Calculated properties

Compound & Case & Method & Remark & Total ionization cross section at an incident electron energy of 70 eV [Å²] & Total ionization cross section at an incident electron energy of 100 eV [Å²] & Total ionization cross section at an incident electron energy of 200 eV [Å²] & Total ionization cross section at an incident electron energy of 500 eV [Å²] & Total ionization cross section at an incident electron energy of 1000 eV [Å²] \\
\hline
gaseous Mg(EtCp)(NH2) & name: amido(ethylcyclopentadienyl)magnesium & binary-encounter-Bethe (BEB) theory on G0W0 levels//ωB97X-D3(BJ) & not checked against measurements & 23.5 & 22.6 & 17.6 & 10.2 & 6.13 \\
gaseous IrOBr4 & name: tetrabromooxoiridium & binary-encounter-Bethe (BEB) theory on G0W0 levels//ωB97X-D3(BJ) & not checked against measurements & 23.9 & 22.7 & 17.5 & 10.0 & 6.03 \\
gaseous Ni(CO)3(N2) & name: tricarbonyl(dinitrogen)nickel & binary-encounter-Bethe (BEB) theory on G0W0 levels//ωB97X-D3(BJ) & not checked against measurements & 15.2 & 15.9 & 14.3 & 9.42 & 6.02 \\
gaseous Si(NH2)2 & name: diamidosilicon & binary-encounter-Bethe (BEB) theory on G0W0 levels//ωB97X-D3(BJ) & not checked against measurements & 9.29 & 8.87 & 6.88 & 3.97 & 2.39 \\
gaseous SrI2 & name: strontium diiodide & binary-encounter-Bethe (BEB) theory on G0W0 levels//ωB97X-D3(BJ) & not checked against measurements & 15.5 & 13.8 & 9.60 & 5.11 & 2.97 \\
gaseous SiMe3(NC4H8) & name: trimethyl(pyrrolidino)silane & binary-encounter-Bethe (BEB) theory on G0W0 levels//ωB97X-D3(BJ) & not checked against measurements & 26.8 & 25.8 & 20.1 & 11.6 & 7.00 \\
gaseous PtO & name: platinum monoxide & binary-encounter-Bethe (BEB) theory on G0W0 levels//ωB97X-D3(BJ) & not checked against measurements & 8.31 & 8.21 & 6.77 & 4.14 & 2.55 \\
gaseous Pt(OH)(acac) & name: (acetylacetonato)(hydroxo)platinum & binary-encounter-Bethe (BEB) theory on G0W0 levels//ωB97X-D3(BJ) & not checked against measurements & 25.2 & 24.9 & 20.3 & 12.3 & 7.51 \\
gaseous GaMe2(NH2) & name: amidodimethylgallium & binary-encounter-Bethe (BEB) theory on G0W0 levels//ωB97X-D3(BJ) & not checked against measurements & 12.5 & 12.2 & 9.92 & 6.07 & 3.79 \\
gaseous MoClBr & name: bromochloromolybdenum & binary-encounter-Bethe (BEB) theory on G0W0 levels//ωB97X-D3(BJ) & not checked against measurements & 13.6 & 12.9 & 9.85 & 5.63 & 3.37 \\
gaseous IrMe(CO)2 & name: dicarbonyl(methyl)iridium & binary-encounter-Bethe (BEB) theory on G0W0 levels//ωB97X-D3(BJ) & not checked against measurements & 16.2 & 16.0 & 13.0 & 7.86 & 4.82 \\
gaseous MgCp(OtBu) & name: (tert-butoxo)(cyclopentadienyl)magnesium & binary-encounter-Bethe (BEB) theory on G0W0 levels//ωB97X-D3(BJ) & not checked against measurements & 28.3 & 27.4 & 21.6 & 12.6 & 7.59 \\
gaseous WO2 & name: tungsten dioxide & binary-encounter-Bethe (BEB) theory on G0W0 levels//ωB97X-D3(BJ) & not checked against measurements; spin-contaminated & 8.17 & 8.12 & 6.73 & 4.12 & 2.54 \\
gaseous Zr(OMe)4(NH3) & name: amminetetramethoxozirconium & binary-encounter-Bethe (BEB) theory on G0W0 levels//ωB97X-D3(BJ) & not checked against measurements & 28.4 & 28.2 & 23.0 & 13.8 & 8.43 \\
gaseous 4-CF3C6H4NH2 & name: 4-(trifluoromethyl)aniline & binary-encounter-Bethe (BEB) theory on G0W0 levels//ωB97X-D3(BJ) & not checked against measurements & 20.1 & 20.2 & 16.9 & 10.4 & 6.43 \\
gaseous Pt(OAc) & name: (acetato)platinum & binary-encounter-Bethe (BEB) theory on G0W0 levels//ωB97X-D3(BJ) & not checked against measurements & 16.1 & 15.9 & 13.0 & 7.87 & 4.83 \\
gaseous Al(O2CH) & name: (formato)aluminium & binary-encounter-Bethe (BEB) theory on G0W0 levels//ωB97X-D3(BJ) & not checked against measurements & 8.15 & 7.98 & 6.45 & 3.86 & 2.36 \\
gaseous SiCl3(OPh) & name: trichloro(phenoxy)silane & binary-encounter-Bethe (BEB) theory on G0W0 levels//ωB97X-D3(BJ) & not checked against measurements & 27.2 & 26.4 & 20.8 & 12.1 & 7.32 \\
gaseous tBuI & name: tert-butyl iodide & binary-encounter-Bethe (BEB) theory on G0W0 levels//ωB97X-D3(BJ) & not checked against measurements & 17.2 & 16.3 & 12.4 & 7.07 & 4.23 \\
gaseous Si(O)H & name: hydridooxosilicon & binary-encounter-Bethe (BEB) theory on G0W0 levels//ωB97X-D3(BJ) & not checked against measurements & 5.34 & 5.18 & 4.12 & 2.42 & 1.47 \\
gaseous GeH3(hmds) & name: (bis(trimethylsilyl)amino)germane & binary-encounter-Bethe (BEB) theory on Hartree-Fock orbitals with an ωB97M-V threshold & not checked against measurements & 29.4 & 28.3 & 22.0 & 12.7 & 7.60 \\
gaseous PI2 & name: phosphorus diiodide & binary-encounter-Bethe (BEB) theory on G0W0 levels//ωB97X-D3(BJ) & not checked against measurements & 14.8 & 13.4 & 9.56 & 5.18 & 3.03 \\
gaseous IrCl2Br2 & name: dibromodichloroiridium & binary-encounter-Bethe (BEB) theory on G0W0 levels//ωB97X-D3(BJ) & not checked against measurements; a ground state's spin is unsure & 21.3 & 20.2 & 15.6 & 8.94 & 5.36 \\
gaseous YEtCl2 & name: dichloro(ethyl)yttrium & binary-encounter-Bethe (BEB) theory on G0W0 levels//ωB97X-D3(BJ) & not checked against measurements & 17.7 & 16.9 & 13.1 & 7.49 & 4.49 \\
gaseous MoCl5(thf) & name: pentachloro(tetrahydrofuran)molybdenum & binary-encounter-Bethe (BEB) theory on Hartree-Fock orbitals with an ωB97M-V threshold & not checked against measurements; its ionization threshold is unsure & 29.5 & 28.9 & 23.0 & 13.5 & 8.19 \\
gaseous NbF2Cl2 & name: dichlorodifluoroniobium & binary-encounter-Bethe (BEB) theory on G0W0 levels//ωB97X-D3(BJ) & not checked against measurements & 13.0 & 13.0 & 10.7 & 6.51 & 4.01 \\
gaseous La(SiH3)3 & name: tris(silyl)lanthanum & binary-encounter-Bethe (BEB) theory on G0W0 levels//ωB97X-D3(BJ) & not checked against measurements & 21.8 & 19.8 & 14.3 & 7.81 & 4.60 \\
gaseous SiBr2 & name: dibromosilylene & binary-encounter-Bethe (BEB) theory on G0W0 levels//ωB97X-D3(BJ) & not checked against measurements & 12.1 & 11.1 & 8.13 & 4.47 & 2.64 \\